Calculated properties

When substitutional N on the Si site at the C core of the vacancy Frank partial in SiC (P6₃mc, hexagonal) (4H polytype, Burgers vector 1/4[0001], line along ⟨11-20⟩, fault plane (0001), lowest core structure found, one defect per 12.3 Å of line) is calculated with r2SCAN (remark: this method missed its lab check in Si; the clean core has a lower form, which was corrected for), the binding energy to the dislocation (positive if they attract, charge +1) is 3.92 eV, the binding energy to the dislocation (positive if they attract, charge 0) is 3.97 eV and the binding energy to the dislocation (positive if they attract, charge -1) is 4.13 eV.
We ran r2SCAN on a Ga atom (bonded to 4 O; 3.30 Å from the defect) at interstitial H (charge -1; as a hydroxyl; nearest metals Zn at 2.4 Å, Zn at 2.4 Å, Zn at 2.7 Å, Zn at 2.9 Å and Ga at 3.3 Å) in amorphous oxide of Ga and Zn in the atomic ratio 1:2 (remark: such values missed their lab check; a learned potential made the glass; metals trap two of the electrons, and in HSE06 such forms are almost never as stable as charge +1; includes a lasting rearrangement of the glass; the sign means little, as η is near 1) and found that its quadrupole coupling C_Q of ⁷¹Ga is -6.5 MHz and its field-gradient asymmetry η is 0.99.
We ran B3LYP-D4/C-PCM with no outer waters on [Co(NH₂OH)₃(H₂O)₃]²⁺ dissolved in water (octahedral, quartet, ligand bound by 1 O on N and 2 amine N, protonated at O on N ×2 and amine N; ligand, in any protonation state: hydroxylamine) and found that its highest harmonic wavenumber is 3827 cm-1.
We ran r2SCAN+rVV10 on the band of the wag of NH2 bonded to Mo (one mode per cell) at the reacting site after the step O-MoOCl3* + NH3 → O-MoOCl2(NH2)* + HCl (earlier: MoOCl4 binds at O-H and loses Cl as HCl) on α-cristobalite SiO2(101) with 4.9 single silanols per nm² (1.6 nm² cell) (remark: such values missed their lab check in r2SCAN+rVV10; the product may have lower forms) and found that its harmonic wavenumber is 845 cm-1.
We ran r2SCAN on HSE06 geometries on N at the O position adjacent to interstitial Li in ZnO (charge +1, spin 1/2, about Cs symmetry, nucleus: O with 4 Zn at 1.93 to 2.00 Å, 3.14 Å from the atom with the most spin) (remark: in a test radical the isotropic part was over 25% off the all-electron value) and found that its isotropic ¹⁷O hyperfine coupling a is -13.8 MHz and its axial ¹⁷O hyperfine coupling b (A∥ = a + 2b) is -8.50 MHz.
When the Al-Co pair (Al on Cu's site and Co on Cu's site) in Cu (Fm-3m) (108-site supercell, 2.55 Å apart, on lattice sites 2.53 Å apart, sharing 4 host neighbours) is calculated with r2SCAN (remark: a lower filling of the d orbitals may be missing), the magnetic moment of Al is 0.00 μB and the magnetic moment of Co is 1.81 μB.
We ran r2SCAN+rVV10 with PBEsol's Born charges and ε∞ on rutile-phase TiO₂ containing 2 Al and 1 Mo in place of Ti atoms per 8 formula units (lowest arrangement found, stress-free, space group Imm2, the ideal rutile cell's axes a ≤ b, single domain at 0 K and fixed strain) (remark: this method missed its lab check; another form of the cell is lower in this method; functionals give different space groups; the cell is polar, so this may be a frozen ferroelectric's response; undoped rutile TiO2 comes out much too soft) and found that its permittivity between fields of ±1 MV/cm (along b) is 86.0, its polarization induced by 1 MV/cm (along b, in the stiffer sense) is 7.35 μC/cm², its energy density stored at 1 MV/cm (along b, in the stiffer sense) is 3.41 J/cm³, its polarization induced by 1 MV/cm (along b, in the softer sense) is 7.70 μC/cm² and its energy density stored at 1 MV/cm (along b, in the softer sense) is 3.62 J/cm³.
When polar orthorhombic (Pca21) Hf0.75Zr0.25O2 with Ga on 12.5% of the cation sites and compensating vacancies on 3.12% of the O sites (stress-free, one quasi-random Hf21Zr7Ga4O62 cell, single domain, axis 1 the long one and 3 along the polarization as counted from fluorite) is calculated with HSE06 (remark: not checked against measurements; the polar phase is strongly distorted), the piezoelectric constant e33 is -1.34 C/m², the piezoelectric constant e31 is -1.77 C/m², the piezoelectric constant e32 is -1.41 C/m², the piezoelectric constant e15 is -0.21 C/m² and the piezoelectric constant e24 is 0.45 C/m².
When an O atom (bonded to 2 Ga and 1 Zn; 3.77 Å from the defect) at an O vacancy (charge 0; the missing O was bonded to 1 Ga and 3 Zn; nearest metals Zn at 1.4 Å, Ga at 1.6 Å, Zn at 2.4 Å, Zn at 2.6 Å and Zn at 3.3 Å) in amorphous In-Ga-Zn oxide (In:Ga:Zn = 1:3:6) is calculated with LAK on r2SCAN geometries (remark: such values missed their lab check; a learned potential made the glass; includes a lasting rearrangement of the glass), the quadrupole coupling C_Q of ¹⁷O is 4.57 MHz.
We ran r2SCAN+rVV10 on the band of the rock of CH3 bonded to C (mixed with the C-C stretch of CH3 bonded to C; 2 modes per cell) at the reacting site after the step O-H* + Ru(EtCp)2 → O-Ru(EtCp)* + EtCpH on hydroxylated α-Al₂O₃(0001) surface with 15.3 bridging OH groups per nm² (1.4 nm² cell) (remark: not checked against measurements; the product may have lower forms) and found that its infrared intensity (per cell, field normal to the surface) is 0.4 km/mol.
When interstitial O in hexagonal La₂O₃ (net spin 1 μB at charge +1 and 0 μB at charge 0) is calculated with HSE06 (remark: one charge is never the lowest (negative U); the host also self-traps holes; such energies were too low in their lab check), the vertical photoionization energy (hole release from charge +1) is 1.81 eV.
We ran r2SCAN on a Si dangling bond (Si₂O back-bonds) near the interface of SiO₂ with Si₀.₇₅Ge₀.₂₅(001) strained to the Si lattice (0.7 Å into the Si0.75Ge0.25 from interface 2, total charge +1, reaction: Si-H → H in one of that atom's back bonds) (remark: one path at one site in one model; the end is hardly a minimum; only H's modes are counted, with one too many at the saddle; the same calculation in HSE06 missed its lab check) and found that its zero-point correction to the forward barrier (with hydrogen) is -0.057 eV, its zero-point correction to the forward barrier (with deuterium) is -0.040 eV, its zero-point correction to the reverse barrier (with hydrogen) is -0.014 eV, its zero-point correction to the reverse barrier (with deuterium) is -0.010 eV, its zero-point correction to the reaction energy (with hydrogen) is -0.043 eV and its zero-point correction to the reaction energy (with deuterium) is -0.030 eV.